Calculated properties

At the r2SCAN ΔSCF on r2SCAN+rVV10 geometries level, a surface Ta atom (bonded to 10 Ta, and to N of the adsorbate; 0.3 Å above the adsorbate-free surface's top heavy atom; one of 4 alike) beside the adsorbed product of the step Hf(NMe2)4 → Hf(NMe2)3* + NMe2* on uncovered (110) face of tantalum (coverage 0.81 per nm²) (remark: its lab check passed, but had no case like this; the product may have lower forms) shows a Ta 4f7/2 core-level binding energy (CLBE, Fermi-level reference, aligned to one measured peak) of 22.16 eV, a Ta 4f7/2 relative binding energy (substrate line set to zero) of 0.60 eV, an initial-state contribution to the substrate-referenced tantalum 4f7/2 binding-energy shift of 0.66 eV and a ΔBE_final(Ta 4f7/2) vs. substrate peak of -0.06 eV.
According to r2SCAN ΔSCF on r2SCAN+rVV10 geometries, a Ta atom (in C12H29N3Ta; bonded to 3 N, and to 2 O of the surface) of the adsorbed product of the step O-H* + Ta(NtBu)(NEt2)3 → O-Ta(NtBu)(NEt2)2* + HNEt2 on hydroxylated monoclinic HfO₂(1̄11) surface (2.3 terminal OH/nm², 2.3 bridging OH/nm²) (coverage 0.76 per nm²) (remark: its lab check passed, but had no case like this; its calibration, in a metal, may not carry over; the product may have lower forms; less sure for a transition metal in a compound) has a binding energy E_b of the tantalum 4f7/2 level with respect to the vacuum level of the surface without adsorbates (calibrated to one measured line) of 30.03 eV.
According to HSE06 ΔSCF on r2SCAN+rVV10 geometries, a Ta atom (in C10H31N5Ta; bonded to 5 N, and to O of the surface) of reacted Ta(NMe2)5 (turned into C10H31N5Ta (with H from the slab, on O)) on hydroxylated m-ZrO₂(1̄11) at a bridging OH coverage of 4.5 nm⁻² (coverage 0.75 per nm²) (remark: its lab check passed, but had no case like this; its calibration, in a metal, may not carry over; other products may be lower; less sure for a transition metal in a compound) has a binding energy E_b of the tantalum 4f7/2 level with respect to the vacuum level of the surface without adsorbates (calibrated to one measured line) of 29.50 eV.
At the HSE06 ΔSCF on r2SCAN+rVV10 geometries level, a Ta atom (bonded to 5 Cl, and to F of the surface) of intact adsorbed TaCl5 on (0001) surface of β-Si₃N₄ with 6.0 F/nm² and 6.0 NH/nm² (coverage 0.67 per nm²) (remark: its lab check passed, but had no case like this; its calibration, in a metal, may not carry over; less sure, as electrons probably drifted into a level that the hole pulls down; less sure for a transition metal in a compound) shows a binding energy E_b of the tantalum 4f7/2 level with respect to the vacuum level of the surface without adsorbates (calibrated to one measured line) of 32.81 eV.
According to PBEsol ΔSCF on r2SCAN+rVV10 geometries, a surface Ta atom (bonded to 5 N, and to 2 F and W of the adsorbate; level with the adsorbate-free surface's top heavy atom) beside intact adsorbed WF6 on bare, distorted (100) surface of cubic TaN (coverage 0.65 per nm²) (remark: its lab check passed, but had no case like this; the thin slab distorts; the surface is metastable, as it has a lower form; a lower magnetic state wasn't used; the slab is probably too thin, so it may be 0.4 eV off; its calibration, in a metal, may not carry over; a bond of the surface opens) has a Ta 4f7/2 core-level binding energy (CLBE, Fermi-level reference, aligned to one measured peak) of 23.89 eV.
At the r2SCAN ΔSCF on r2SCAN+rVV10 geometries level, a Ta atom (in C8H19N2Ta; bonded to 2 N, and to 2 O of the surface) of the adsorbed product of the step O-H* + O-Ta(NtBu)(NEt2)2* → (O)2Ta(NtBu)(NEt2)* + HNEt2 (earlier: Ta(NtBu)(NEt2)3 binds at O-H and loses NEt2 as HNEt2) on amorphous Ta₂O₅ surface with OH at an areal density of 4.7 nm⁻² (coverage 0.79 per nm²) (remark: its lab check passed, but had no case like this; one small patch, and a learned potential made the glass; the surface is metastable, as it has a lower form; its calibration, in a metal, may not carry over; the product may have lower forms; less sure for a transition metal in a compound) shows a binding energy E_b of the tantalum 4f7/2 level with respect to the vacuum level of the surface without adsorbates (calibrated to one measured line) of 28.97 eV.
At the r2SCAN ΔSCF on r2SCAN+rVV10 geometries level, a Ta atom (in Cl4Ta; bonded to 4 Cl, and to 3 Pt of the surface) of the adsorbed product of the step TaCl5 → TaCl4* + Cl* on uncovered (111) face of platinum (coverage 0.94 per nm²) (remark: its lab check passed, but had no case like this; the program warned about the relaxation's electronic state; its calibration, in a metal, may not carry over; the product may have lower forms; less sure for a transition metal in a compound) shows a Ta 4f7/2 core-level binding energy (CLBE, Fermi-level reference, aligned to one measured peak) of 24.76 eV.
At the r2SCAN ΔSCF on r2SCAN+rVV10 geometries level, a Ta atom (bonded to 5 F, and to Co and Si of the surface) of intact adsorbed TaF5 on CoSi₂(111) (bare, Si-Co-Si termination) (coverage 0.91 per nm²) (remark: its lab check passed, but had no case like this; partly dissociated, with a bond stretched by over 18%; its calibration, in a metal, may not carry over; less sure for a transition metal in a compound) shows a Ta 4f7/2 core-level binding energy (CLBE, Fermi-level reference, aligned to one measured peak) of 25.60 eV.